Computed values

orthorhombic cesium hydride (Ibam) / r²SCAN / net moment: 0.0 μB per atom
rhombohedral Np2AsPo (R-3m) / PBE / net moment: 1.0 μB per atom
LiTiF3 (Pm-3m) / r²SCAN / net moment: 0.0 μB per atom
monoclinic MnPa2O6 (C2/c) / r2SCAN+U / net moment: 0.0 μB per atom